B6O [R-3m] (-2% biaxial strain in the (0001) plane) was studied in HSE06@PBE, where its calculated band gap equals 2.92 eV. Within DFT (PBEsol), BaZn [Pm-3m] is found to have an elastic constant C44 of 21.55 GPa, a Poisson's ratio (Hill average) of 0.200, a longitudinal speed of sound in a polycrystal of 3.057 km/s, a transverse speed of sound in a polycrystal of 1.872 km/s and an elastic Debye temperature of 194.6 K.